DFT results

## Pt2SiP2Se (space group Pca21)
r2SCAN+rVV10 results
compression modulus: 170 GPa

## Li2Ba2Mg2Al2GeSiN8 (space group P1)
DFT (r2SCAN) results
compression modulus: 113 GPa